NaLaEuH6 (space group P3) by r²SCAN => saturation magnetic polarisation Js 0.68 T
SrSnBi2 (space group P4/mmm) by r2SCAN+rVV10 => bare intraband plasma frequency ħω_p 6.88 eV, minimum unscreened ħω_p over polarizations 6.08 eV, ħω of the lowest plasmon 12.53 eV, plasmonic quality factor −ε1/ε2 at 633 nm 1.3, solar absorptance of an opaque sample 21 %, VLT (10 nm film) 25 %
Pr2NiGa12 (space group P4/nbm) by r²SCAN => G 52.7 GPa, E 129 GPa, Poisson's ratio 0.23, D_calc 7.00 g/cc, bulk modulus 78.3 GPa, A^U 0.09
Cs2Er2NpSe6 (space group C2/m) by r2SCAN+rVV10 shifted to the HSE06 gap (remark: 4f levels left out) => calculated blueshift of the absorption onset from the bandgap 0.31 eV, direct absorption onset at α = 10 μm⁻¹ 3.16 eV, α at 589 nm (direct transitions only) 0.00 per μm, limiting efficiency of a 0.5-micrometre-thick solar cell based on the direct absorption spectrum 7.8 %
Tl2AcSbTe4 (space group P2/m) by r2SCAN+rVV10 => zz component of the Ac electric-field-gradient tensor in its principal axis system 7.75 ×10²¹ V/m², quadrupole asymmetry parameter for actinium 0.78, zz component of the Sb electric-field-gradient tensor in its principal axis system -3.38 ×10²¹ V/m², quadrupole asymmetry parameter for antimony 0.70, absolute value of eQV_zz/h at the antimony nucleus 44.4 MHz, highest ν_NQR(Sb) 12.3 MHz
Hf4BSe5 (space group C2/m) by r²SCAN => zz component of the B electric-field-gradient tensor in its principal axis system -0.30 ×10²¹ V/m², quadrupole asymmetry parameter for boron 0.24, absolute value of eQV_zz/h at the boron nucleus 0.290 MHz, highest ν_NQR(B) 0.146 MHz
RbMgMoF6 (space group Imma) by r2SCAN+U => saturation magnetic polarisation Js 0.24 T
ganomalite (Ca5Pb9MnSi9O33) by r2SCAN+U => effective density of states for holes at T = 300 K 8.2e+20 per cm³, valence-band separation Ev1 − Ev2 within the VBM spin channel 0.00 eV, separation of the valence-band edges of the two spin channels 0.84 eV
LiBaAlF6 (space group P21/c) by r²SCAN => average volume of lithium atoms by Bader partitioning 3.0 Å³, average volume of barium atoms by Bader partitioning 23.4 Å³, average volume of aluminum atoms by Bader partitioning 3.0 Å³, average volume of fluorine atoms by Bader partitioning 14.3 Å³
K2NaVOF5 (space group I4mm) by HSE => magnitude of the largest V magnetic moment within atomic spheres 0.74 Bohr magnetons
EuC2O2N2 (space group R3c) by r²SCAN => C11 136 GPa, C12 87.8 GPa, C13 26.5 GPa, C33 67.5 GPa, C44 5.1 GPa, C14 -7.6 GPa
Ba2Cu6As5 (space group I4/mmm) by r²SCAN => C11 142 GPa, C12 26.3 GPa, C13 53.7 GPa, C33 78.8 GPa, C44 28.5 GPa, C66 21.7 GPa
Na6AuF12 (space group P-1) by r2SCAN shifted to the HSE06 gap => calculated blueshift of the absorption onset from the bandgap 0.02 eV, direct absorption onset at α = 10 μm⁻¹ 2.50 eV, α at 589 nm (direct transitions only) 0.00 per μm, limiting efficiency of a 0.5-micrometre-thick solar cell based on the direct absorption spectrum 13.8 %
C12H32Au2Cl8N2O6 (space group P-1) by r2SCAN+rVV10 => nearest-neighbour H–O distance 0.97 Å, nearest-neighbour N–H distance 1.03 Å, nearest-neighbour H–C distance 1.09 Å, nearest-neighbour C–O distance 1.41 Å, nearest-neighbour Au–Cl distance 2.29 Å
WNiPt3 (space group C2/c) by r²SCAN => colour parameter L* 83, CIELAB a* 0.00, b* -1, CIELAB chroma 1
Pd3Au2Sn8 (space group Cmmm), 119Sn Mössbauer spectrum by r²SCAN => ⟨δ⟩ relative to CaSnO3 or SnO2 2.47 mm/s
La3ScGe2 (space group Immm) by r²SCAN => mean imaginary dielectric constant ε₂ due to interband transitions at wavelengths of 800 to 2500 nm 25
Tm3Co4Ge13 (space group Pm-3n) by r²SCAN (remark: 4f levels left out) => calculated electronic band gap 0.00 eV
Ba5IrAg2 (space group C2/c) by r²SCAN => average Ba Bader charge 0.97 e, average Ir Bader charge -1.92 e, average Ag Bader charge -1.46 e
Au5Zn4 (space group P6_3/mcm) by r²SCAN => nearest-neighbour Au–Zn distance 2.61 Å, Au–Au nearest-neighbor distance 2.76 Å
LaMg3Ir (space group P2_1/m) by r²SCAN => interband ε2 at 3 eV 10, interband ε2 at 5 eV 5.3
EuIr2Ga8 (space group Pbam) by r²SCAN => Eu spin moment magnitude (with SOC) 6.76 Bohr magnetons
Sr2Ti6O11N2 (space group Cm) by r²SCAN => energy above the convex hull 41 meV atom⁻¹, E_coh 6.53 eV atom⁻¹, D_calc 4.22 g/cc
Mg2Ni3Al9 (space group C2/c) by r²SCAN => average volume of magnesium atoms by Bader partitioning 6.0 Å³, average volume of nickel atoms by Bader partitioning 28.8 Å³, average volume of aluminum atoms by Bader partitioning 12.2 Å³